Calculated properties

Task: estimate the r2SCAN+rVV10 result for TbNiSb(110) with a CuNbO3(110) overlayer.
Answer: work of separation per unit area 1.39 J m-2, shortest interfacial contact distance 1.98 Å and interface dipole 1.44 eV